First-principles data

At the r²SCAN level, Co<sub>3</sub>NbSi<sub>5</sub> (I-4m2, #119) shows a single-crystal elastic constant C33 of 293.0 GPa, a single-crystal elastic constant C44 of 89.94 GPa, an isotropic Poisson ratio (VRH) of 0.299, a polycrystalline longitudinal sound velocity of 7.431 km/s, a transverse wave speed c<sub>T</sub> in a polycrystalline solid of 3.978 km/s and a θ<sub>D</sub>^el of 557.0 K.
According to GGA-PBEsol, Mg2SnO4 (P-3m1) has an electron effective mass m* of 0.31 mₑ.
At the r²SCAN level, ZnAuAlTe4 (I-4) shows a heat of formation of -0.25 eV per atom.
According to PBEsol+U, Sr3CaO4 (Pm-3m) has an isotropic Poisson ratio (VRH) of 0.235, a polycrystalline longitudinal sound velocity of 6.209 km/s, a transverse wave speed c<sub>T</sub> in a polycrystalline solid of 3.653 km/s and a θ<sub>D</sub>^el of 477.6 K.
At the vdW-DF-cx level, LuCaLiF<sub>6</sub> (P3, #143) shows a calculated energy band gap of 7.97 eV.
According to LDA, LiMgCoPb (F-43m) has a density of states N(E) averaged over approximately E<sub>F</sub> ± 0.2 eV of 0.742 states/eV per atom and a ⟨v<sub>F</sub>⟩ of 4.250 10⁵ m/s.
At the PET-OMat-S (machine-learned potential) level, In<sub>2</sub>CuAu<sub>2</sub>Pd (P3m1, #156) shows a mean atomic volume of 17.9 Å³ per atom.
At the r²SCAN level, PtNiIr<sub>2</sub>Ca<sub>4</sub>N<sub>4</sub> (Fmmm, #69) shows a mean atomic volume of 16.3 Å³ per atom.